First-principles data

With vdW-DF-C09, we obtain for FeAu2Ni [No. 123] (remark: not the ground state; doubtful: it includes the strain energy of another functional's geometry) a formation energy of 0.2 eV/atom.
Calculations on PbGeCSe [No. 160] with rev-vdW-DF2 yield a formation energy of 0.4 eV/atom.